Simulation summary

the Σ5 (670)/(9-20)[001] asymmetric tilt grain boundary in fcc Cu was studied in r2SCAN, where its shortest copper-copper distance equals 2.28 Å.